First-principles data

bare α-Al2O3(0001), Cl atom (bonded to Al of the surface; one of 3 alike) of reacted PCl3 (split into P (on O) and 3 × Cl (on Al)), coverage 0.73 per nm² | r2SCAN+rVV10 (remark: other products may be lower) | d(Cl–Al_surf): 2.10 Å | perpendicular height above the outermost heavy atom of the adsorbate-free substrate: 2.7 Å
HfO2 (amorphous, 6.7 surface OH per nm²), Cl atom (bonded to Al, and to Hf of the surface) of intact adsorbed AlCl3, areal coverage of 0.84 per square nanometer | r2SCAN+rVV10 (remark: one small patch, and a learned potential made the glass; a bond of the surface opens) | d(Cl–Al): 2.18 Å | d(Cl–Hf_surf): 3.03 Å | perpendicular height above the outermost heavy atom of the adsorbate-free substrate: -0.9 Å
0.5 ML O(3-fold hollow)/Mo(110)-(2×1), Cl atom (in CH3AlCl; bonded to Al, and to Mo of the surface) of reacted AlMe2Cl (split into CH3AlCl (on Mo and O) and CH3 (on Mo)), areal coverage of 0.89 per square nanometer | r2SCAN+rVV10 (remark: other products may be lower) | d(Cl–Al): 2.21 Å | d(Cl–Mo_surf): 2.78 Å | perpendicular height above the outermost heavy atom of the adsorbate-free substrate: 1.5 Å
α-cristobalite SiO2(101) slab with single (Q3) silanols at a coverage of 4.9 nm⁻², Cl atom (in AlCl3; bonded to Al; one of 6 alike) of reacted Al2Cl6 (split into 2 × AlCl3 (on O)), areal coverage of 0.61 per square nanometer | r2SCAN+rVV10 (remark: other products may be lower) | d(Cl–Al): 2.11 Å | perpendicular height above the outermost heavy atom of the adsorbate-free substrate: 2.5 Å
gaseous aluminium trichloride dimer (Al2Cl6), Cl atom (bonded to 2 Al; one of 2 alike), isolated-molecule calculation | r2SCAN+rVV10 | d(Cl–Al): 2.26 Å
F-covered AlN(0001) (3 F per 4 topmost Al), Cl atom (bonded to Al of the surface) of reacted AlCl3 (split into AlCl2 (on Al and F) and Cl (on Al)), areal coverage of 1.00 per square nanometer | r2SCAN+rVV10 (remark: the slab has an unscreened polarization field; other products may be lower) | d(Cl–Al_surf): 2.14 Å | perpendicular height above the outermost heavy atom of the adsorbate-free substrate: 0.4 Å
pristine NiAl (110) facet, Cl atom (bonded to Al and 2 Ni of the surface) of adsorbed atomic Cl, areal coverage of 1.08 per square nanometer | r2SCAN+rVV10 | d(Cl–Al_surf): 2.31 Å | d(Cl–Ni_surf): 2.46 Å | perpendicular height above the outermost heavy atom of the adsorbate-free substrate: 1.7 Å
adsorbate-free Ru(0001), Cl atom (bonded to Al) of intact adsorbed AlCl3, areal coverage of 0.99 per square nanometer | r2SCAN+rVV10 (remark: at best metastable, as a reacted form is lower) | d(Cl–Al): 2.11 Å | perpendicular height above the outermost heavy atom of the adsorbate-free substrate: 3.9 Å
Ir(111)-(2×2) with 0.25 ML of O in fcc sites, Cl atom (bonded to Al, and to Ir of the surface) of intact adsorbed AlMe2Cl, areal coverage of 0.98 per square nanometer | r2SCAN+rVV10 (remark: at best metastable, as a reacted form is lower) | d(Cl–Al): 2.35 Å | d(Cl–Ir_surf): 2.42 Å | perpendicular height above the outermost heavy atom of the adsorbate-free substrate: 1.2 Å
pristine RuAl (110) facet, Cl atom (bonded to Al and 2 Ru of the surface; one of 2 alike) of reacted InCl3 (split into ClIn (on Ru) and 2 × Cl (on Al and Ru)), areal coverage of 1.00 per square nanometer | r2SCAN+rVV10 (remark: other products may be lower) | d(Cl–Al_surf): 2.46 Å | shortest Cl–Ru_surf bond distance: 2.49 Å | maximum bond length r_max(Cl–Ru_surf): 2.51 Å | perpendicular height above the outermost heavy atom of the adsorbate-free substrate: 2.0 Å
NH2- and NH-covered beta-phase Si3N4(0001) (6.0 and 6.0 per nm², respectively), Cl atom (in CH3AlCl; bonded to Al; accepting 3 H bonds from N) of the adsorbed product of the step N-H* + AlMe2Cl → N-AlMeCl* + CH4, areal coverage of 0.67 per square nanometer | r2SCAN+rVV10 (remark: the product may have lower forms) | d(Cl–Al): 2.23 Å | shortest d(H···A) of the accepted N–H···A hydrogen bonds: 2.30 Å | perpendicular height above the outermost heavy atom of the adsorbate-free substrate: 1.2 Å
adsorbate-free Al(111), Cl atom (bonded to Al of the surface) of the adsorbed product of the step HfCl4 → HfCl3* + Cl*, areal coverage of 0.91 per square nanometer | r2SCAN+rVV10 (remark: the product may have lower forms) | d(Cl–Al_surf): 2.18 Å | perpendicular height above the outermost heavy atom of the adsorbate-free substrate: 2.5 Å